We ran DFT (PBEsol) on TaWCo8Cu2 (#115) ((2,2) superlattice) and found that its density of states within about 0.4 eV of the Fermi level is 1.363 states/eV per atom, its spin polarisation near the Fermi level is -6.07 % and its largest spin moment on one atom is 0.413 μB.

We ran HISS on TaZn3 (#187) and found that its density of states within about 0.4 eV of the Fermi level is 0.356 states/eV per atom.

We ran DFT (LDA) on Ta3FeNi (#65) ((1,1) superlattice) and found that its density of states within about 0.4 eV of the Fermi level is 1.059 states/eV per atom, its spin polarisation near the Fermi level is -15.57 % and its largest spin moment on one atom is 1.334 μB.

We ran hybrid DFT (HSE06) on NpAlGa (P6/mmm) (1 + 1 superlattice) and found that its density of states within about 0.4 eV of the Fermi level is 0.495 states/eV per atom, its spin polarisation near the Fermi level is 17.52 % and its largest spin moment on one atom is 3.769 μB.

We ran DFT (PBEsol) on Ga4AsPSb2 (C2/m) (1 + 1 superlattice) and found that its density of states within about 0.4 eV of the Fermi level is 0.434 states/eV per atom.

When γ-CuTi-type TiAg is calculated with DFT (r2SCAN) (remark: doubtful: the average over energy may be far from the value at the Fermi level itself, and can even change the other way), the density of states within about 0.4 eV of the Fermi level is 0.518 states/eV per atom.

When ZrNi2SiGe (I4mm) (3 + 3 superlattice) is calculated with DFT (r2SCAN), the density of states within about 0.4 eV of the Fermi level is 0.595 states/eV per atom.

We ran DFT (PBEsol) on ordered Sr0.5Ca0.5IrO3 (#12) ((2,2) superlattice) and found that its density of states within about 0.4 eV of the Fermi level is 0.487 states/eV per atom, its spin polarisation near the Fermi level is -2.39 % and its largest spin moment on one atom is 0.282 μB.

We ran DFT (r2SCAN) on Sc4AuAg2Cd (R-3m) and found that its density of states within about 0.4 eV of the Fermi level is 0.794 states/eV per atom.

When MoMnFeGa (F-43m) is calculated with hybrid DFT (HSE06), the density of states within about 0.4 eV of the Fermi level is 0.140 states/eV per atom.

When Y3ZrIr4 (#123) is calculated with MS0, the density of states within about 0.4 eV of the Fermi level is 0.441 states/eV per atom.

When ordered Ba0.25Sr0.75InAs0.5P0.5 (#8) ((2,2) superlattice) is calculated with HISS (remark: doubtful), the density of states within about 0.4 eV of the Fermi level is 0.167 states/eV per atom.